ordered SnTe0.75S0.5Se0.75 (Cm) was studied in rVV10 (remark: doubtful: the cell and its end members may not have kept one structure), where its excess enthalpy over a mechanical mixture of P3m1 Sn4S5Se3 and P3m1 Sn4Te5Se3 equals 23.39 meV/atom.